{"formula": "(101̄0) surface of ruthenium carrying 1.1 Cl per nm² on the terrace", "case": "etch step *RuCl + *Cl → RuCl2(g) (the Ru is an adatom, and takes Cl from the terrace), A = 0.92 nm² per surface cell", "xc": "rev-vdW-DF2//r2SCAN+rVV10", "remark": "not checked against measurements; its electronic state is in doubt; r2SCAN+rVV10's magnetism here may be an artefact; the open-shell product is less sure", "reaction energy (to the separated products) [eV]": 6.36, "desorption energy of the gaseous product [eV]": 6.03, "desorption energy of the gaseous product (from its lowest adsorbed form found) [eV]": 6.38}